First-principles data

Calculations on Cu9GeIn2 in P4/mmm ((110)-plane biaxial strain: +1%) with r²SCAN+SOC yield a mean density of states in a window of roughly ±0.4 eV centred on EF of 0.296 states/eV per atom, an E_strain of 1.888 meV per atom and a mean in-plane normal stress in the tension-positive convention of 2.191 GPa.